1. Na3Li3TePo2 in Imm2, uniaxially strained by +2.25% along [001]: DFT-r2SCAN distance from Na to its farthest first-shell neighbor 3.704 Å, mean strain normal to the load axis -0.583 %
2. Na2Ga2O2SSe in Pm, +1% biaxial strain in the (001) plane: DFT-r2SCAN distance from Na to its farthest first-shell neighbor 2.387 Å, lattice strain perpendicular to the (001) planes -0.877 %
3. NaIn2I3 in Immm, biaxial ε∥ = -4.5%, (010) plane: DFT-r2SCAN distance from Na to its farthest first-shell neighbor 3.471 Å, lattice strain perpendicular to the (010) planes 1.331 %
4. Na3InP2 in Ibam, biaxial ε∥ = -1%, (001) plane: DFT-r2SCAN distance from Na to its farthest first-shell neighbor 3.669 Å, lattice strain perpendicular to the (001) planes 0.842 %
5. Na2AuCoO4 in Cm, biaxial ε∥ = -0.75%, (100) plane: DFT-HSE06 distance from Na to its farthest first-shell neighbor 2.606 Å, lattice strain perpendicular to the (100) planes 0.113 %
6. Rb2Na2MgZn3As4 in Fmm2, under 1.5 GPa pressure: DFT-HSE06 distance from Na to its farthest first-shell neighbor 3.180 Å, change in cell volume -5.513 %
7. KNaTl2I4 in P2/m, uniaxially strained by -1.5% along [100]: DFT-r2SCAN distance from Na to its farthest first-shell neighbor 3.355 Å, mean strain normal to the load axis 0.540 %
8. K2NaInI4 in P2/m, uniaxially strained by -0.75% along [010]: DFT-r2SCAN distance from Na to its farthest first-shell neighbor 3.349 Å, mean strain normal to the load axis 0.252 %